First-principles data

* CdZnTe2 (I-42d): the study of doping limits (r2SCAN+rVV10, against HSE06's band edges) n-type doping limit below the conduction band minimum 0.09 eV, p-type dopability limit above the valence band edge -0.45 eV, lower of the two doping limits, each measured into the gap from its band edge -0.45 eV